Calculated properties

We ran r²SCAN+SOC on a Sb-for-Pd substitution (SbPd) in PdSe<sub>2</sub> (palladium selenide) in No. 205 (1-in-8 replacement) (remark: doubtful: it includes the strain energy of another functional's geometry) and found that its substitution energy is 1.26 eV. We ran HSE06 on an As-for-Si substitution (AsSi) (5-fold site) in LaFeSi<sub>2</sub> (lanthanum iron silicide) in No. 63 (1-in-16 replacement) (remark: doubtful: it includes the strain energy of another functional's geometry) and found that its substitution energy is -0.26 eV. We ran LDA on a Ge-for-Al substitution (GeAl) (5-fold site) in Ca<sub>2</sub>MgZn<sub>4</sub>Al<sub>3</sub> intermetallic in No. 21 (1-in-9 replacement) (remark: doubtful: it includes the strain energy of another functional's geometry) and found that its substitution energy is -0.48 eV. We ran HSE06 on a Si-for-Tl substitution (SiTl) in TlTe (thallium telluride) in No. 15 (1-in-16 replacement) (remark: doubtful: it includes the strain energy of another functional's geometry) and found that its substitution energy is 1.21 eV. When an Au-for-Al substitution (AuAl) (next to 6 Al and 8 Ru) in Ru<sub>2</sub>Al<sub>3</sub> intermetallic in No. 139 (1-in-15 replacement) is calculated with r2SCAN, the substitution energy is 2.58 eV. When an Al-for-Fe substitution (AlFe) (next to 8 Fe) in D03 Fe<sub>3</sub>Ga (1-in-24 replacement) is calculated with r2SCAN (remark: doubtful), the substitution energy is 0.28 eV. When a Pb-for-Al substitution (PbAl) (next to 8 Al and 6 Mo) in Mo<sub>4</sub>Al<sub>3</sub> intermetallic in No. 139 (1-in-15 replacement) is calculated with PBEsol, the substitution energy is 1.89 eV. We ran r2SCAN on Sn substituting for Si (6-fold site) in Ni3Si4 in R-3m (1 in 16) and found that its substitution energy is 0.39 eV. When Ce substituting for Ti in C54 TiSi2 in Fddd (1 in 12) is calculated with SevenNet-l3i5 (machine-learned potential), the substitution energy is 1.67 eV. When a Hg-for-Al substitution (HgAl) (next to 3 Al and 5 Au) in Sr<sub>2</sub>Au<sub>5</sub>Al<sub>5</sub> intermetallic in No. 47 (1-in-10 replacement) is calculated with TPSS (remark: doubtful: it includes the strain energy of another functional's geometry), the substitution energy is 0.56 eV. We ran r2SCAN on a Ba-for-Ca substitution (BaCa) in tetragonal CaSi<sub>2</sub> (1-in-10 replacement) and found that its substitution energy is 0.39 eV. We ran PET-OMat-S+D3(BJ) (machine-learned potential) on a Zn-for-Cu substitution (ZnCu) in CuSnSb (copper tin antimonide) in No. 216 (1-in-8 replacement) and found that its substitution energy is 0.24 eV. When a C-for-B substitution (CB) in Mn<sub>2</sub>B (manganese boride) in No. 140 (1-in-8 replacement) is calculated with PBEsol, the substitution energy is 1.64 eV. We ran HSE06 on a Ga-for-Ge substitution (GaGe) in Ti<sub>3</sub>Ge (titanium germanide) in No. 223 (1-in-8 replacement) and found that its substitution energy is 0.41 eV. We ran vdW-DF-C09 on a Bi-for-Te substitution (BiTe) (site 3 of 8) in HfZr<sub>2</sub>PtTe<sub>8</sub> (hafnium zirconium platinum telluride) in No. 156 (1-in-32 replacement) (remark: doubtful: it includes the strain energy of another functional's geometry) and found that its substitution energy is 1.48 eV. When a Mg-for-Zn substitution (MgZn) (next to 4 Au, 4 Ir and 6 Zn) in Ir<sub>2</sub>AuZn<sub>3</sub> intermetallic in No. 123 (1-in-12 replacement) is calculated with r2SCAN, the substitution energy is -0.54 eV.